DFT results

Q: What does hybrid DFT (HSE06) give for scheelite-type KTcO4?
A: The calculated energy band gap is 4.77 eV.

Q: What does r²SCAN+DMFT at 600 K with a fixed double counting, paramagnetic give for MgCoGa2 (#14)?
A: The E_g (DMFT, paramagnetic) is 0.0 eV, the mass enhancement m*/m from DFT+DMFT is 1.24, the Sommerfeld coefficient γ per formula unit from DMFT is 1.7 mJ/(mol K²), the largest instantaneous local magnetic moment along one axis from DMFT is 1.34 Bohr magnetons and the maximum persistent local moment μ_loc (one Cartesian component, paramagnetic DMFT) is 0.10 Bohr magnetons.